First-principles data

At the r2SCAN level, Ga6MgSiO12 (R-3) shows a volume of 10 Å³/atom.
At the r2SCAN level, the (100) face of Bi2W2O9 (bismuth tungsten oxide) (Pbcn) shows a surface energy of 0.9 J/m2.
At the rev-vdW-DF2 level, ZnSrOS (R3m) shows an energy of formation of -1.9 eV/atom.
According to r2SCAN, a Bi3S4Cl(100) slab (C2/m) has a surface energy of 0.1 J/m2.
According to r2SCAN, Tl6UO12 (thallium uranium oxide) (R-3) has a volume of 14 Å³/atom.
According to r2SCAN, RuVO4 (ruthenium vanadium oxide) (P2/c) has a largest atomic moment of 0.36 μB, a magnetisation of 0.00 T and a lead of parallel spins over the best other order of -4 meV per magnetic atom.
At the Boltzmann equation in r2SCAN+rVV10 level, Ag3AuGa4Te8 (Pc) shows a share of the lattice thermal conductivity that is tunnelling between modes at 300 K by the Boltzmann equation in r2SCAN of 37.28 %, a ratio of the best direction's lattice thermal conductivity to the worst's at 300 K by the Boltzmann equation in r2SCAN of 1.23, a lattice thermal conductivity in its worst direction at 300 K by the Boltzmann equation in r2SCAN of 0.36 W/(m K), a mean width of the phonons, as a share of their frequency, at 300 K by the Boltzmann equation in r2SCAN of 6.18 % and a mean lattice thermal conductivity in r2SCAN with dispersion forces at 300 K of 0.40 W/(m K).
According to r2SCAN, BeGe4O9 (P21/m) has a bulk modulus of 222 GPa.